| Formula | Symmetry | Theory | Result |
|---|---|---|---|
| matlockite-type SrClF | P4/nmm | r²SCAN | density 3.97 g/cm³; energy above competing phases -57 meV/atom; cohesive energy 4.93 eV/atom |
| Ba2Ag2BiSb | P-6m2 | HSE06 | volume 32.7 Å³ per atom |
| Br3 Cs1 Ni1 | P6₃/mmc | GGA-PBE | calculated least direct gap 1.00 eV |
| F4 Ni1 Rb1 | P2₁/c | r2SCAN+U | volume 14.2 Å³ per atom |